Simulation summary

the gas-phase protolysis MoCl2F3 + HF → MoClF4 + HCl by ωB97X-D3(BJ) => Δ_rS(298 K, 1 bar) -2.3 J/(mol K), change in zero-point energy on reaction -4.3 kJ/mol
protolytic ligand exchange Sn(N(CH₃)₂)4 + HCOOH → Sn(N(CH₃)₂)3(HCOO) + HN(CH₃)₂ in the gas phase by ωB97X-D3(BJ) => Δ_rS(298 K, 1 bar) 14.5 J/(mol K), change in zero-point energy on reaction 4.0 kJ/mol
the gas-phase protolysis GeH2(OCH3)2 + CH3OH → GeH(OCH3)3 + H2 by ωB97X-D3(BJ) => Δ_rS(298 K, 1 bar) -38.4 J/(mol K), change in zero-point energy on reaction -17.8 kJ/mol
gas-phase conversion of SiBr₄ to SiHCl₂SiBr₃ via silylation by SiH₂Cl₂ with release of HBr by ωB97X-D3(BJ) => Δ_rS(298 K, 1 bar) -1.1 J/(mol K), change in zero-point energy on reaction -6.2 kJ/mol
the gas-phase oxygen transfer Mo(CH2CHCHCH2)2 + N2O → MoO(CH2CHCHCH2)2 + N2 by ωB97X-D3(BJ) => Δ_rS(298 K, 1 bar) -0.4 J/(mol K), change in zero-point energy on reaction -3.7 kJ/mol
exchange reaction In(CH₃)₃(g) + TiCl₄(g) → In(CH₃)₂Cl(g) + Ti(CH₃)Cl₃(g) by ωB97X-D3(BJ) => Δ_rS(298 K, 1 bar) 5.8 J/(mol K), change in zero-point energy on reaction 0.5 kJ/mol
ligand-exchange reaction SiH₂Cl₂ + SiH₄ → SiH₃Cl + SiH₃Cl in the gas phase by ωB97X-D3(BJ) => Δ_rS(298 K, 1 bar) 10.0 J/(mol K), change in zero-point energy on reaction 2.1 kJ/mol
oxidative addition RhH(CO)₃(g) + CH₃OH(g) → RhH₂(CH₃O)(CO)₃(g) by ωB97X-D3(BJ) => Δ_rS(298 K, 1 bar) -168.3 J/(mol K), change in zero-point energy on reaction 1.2 kJ/mol
gas-phase reaction MoOF4 + SiCl(OSiH3)3 → MoOClF3 + SiF(OSiH3)3, second reactant: a molecular model of a chloride; surface modeled: silica by ωB97X-D3(BJ) => Δ_rS(298 K, 1 bar) 2.3 J/(mol K)
gas-phase protolysis PtH2(MeCp)(CH3) + H2 → PtH3(MeCp) + CH4 by ωB97X-D3(BJ) => Δ_rS(298 K, 1 bar) 22.4 J/(mol K), change in zero-point energy on reaction 14.6 kJ/mol
exchange reaction RuOF₄(g) + AlH(CH₃)₂(g) → RuH(O)F₃(g) + Al(CH₃)₂F(g) by ωB97X-D3(BJ) (remark: a species has a lower, rearranged form) => Δ_rS(298 K, 1 bar) 18.9 J/(mol K), change in zero-point energy on reaction 4.9 kJ/mol
formation of CH₃SiHClSi(CH₃)₂CH₃ from Si(CH₃)₄ and SiHCl via gas-phase insertion by ωB97X-D3(BJ) => Δ_rS(298 K, 1 bar) -140.9 J/(mol K), change in zero-point energy on reaction 10.6 kJ/mol
gas-phase silylation Mo(CH2CHCH2)Cp(CO)2 + SiHCl3 → Mo(SiCl3)Cp(CO)2 + CH3CHCH2 by ωB97X-D3(BJ) (remark: an atom bridges the metal and another atom in the product) => Δ_rS(298 K, 1 bar) 22.9 J/(mol K), change in zero-point energy on reaction 0.2 kJ/mol
gas-phase reaction Hf(iBu)(OMe)3 → Hf(OMe)3 + iBu by PBE0-D3(BJ) (remark: not checked against measurements) => ΔS_rxn at 298 K and 1 bar 205 J/(mol K)
formation of W(SiH₂CH₃)(CH₃)₅ from W(CH₃)₆ and SiH₂ via gas-phase insertion by ωB97X-D3(BJ) => Δ_rS(298 K, 1 bar) -155.9 J/(mol K), change in zero-point energy on reaction 17.8 kJ/mol
the gas-phase ligand exchange TiHCpCl2 + SiH4 → TiH2CpCl + SiH3Cl by ωB97X-D3(BJ) => Δ_rS(298 K, 1 bar) 20.9 J/(mol K), change in zero-point energy on reaction -2.5 kJ/mol